Y7Al24NbO48 in P1 / DFT-r2SCAN (remark: the magnetic order is undecided) / magnetization M 0.03 Bohr magnetons per atom
chalcopyrite AgGaSe2 / r2SCANh / magnetization M 0.00 Bohr magnetons per atom
Ca3MoO6 in #148 / r2SCAN+rVV10 / magnetization M 0.00 Bohr magnetons per atom
IrNb15N20 in #8 / DFT-r2SCAN / magnetization M 0.00 Bohr magnetons per atom
CuPdF4 in #14 / DFT-r2SCAN (remark: the magnetic order is undecided) / magnetization M 0.17 Bohr magnetons per atom
Ba7HoAl16O32 in #1 / r2SCAN0 (remark: 4f moments left out; the magnetic order is undecided) / magnetization M 0.02 Bohr magnetons per atom
Ca7LaAg16Te16 in #164 / HSEsol / magnetization M 0.01 Bohr magnetons per atom
Mg3TeSe2 in Cc / DFT-HSE06 / magnetization M 0.00 Bohr magnetons per atom
CdSiAsP in #24 / r2SCAN+rVV10 / magnetization M 0.00 Bohr magnetons per atom
Y3InO6 in #148 / r2SCANh / magnetization M 0.00 Bohr magnetons per atom
KNd2CuS4 in #63 / DFT-HSE06 (remark: 4f moments left out) / magnetization M 0.00 Bohr magnetons per atom
Sc4In2O in #139 / DFT-r2SCAN / magnetization M 0.00 Bohr magnetons per atom